Calculated properties

Within r2SCAN+U, the barium manganese oxide Ba3MnO5 in I4/mcm is found to have a bulk modulus of 79 GPa.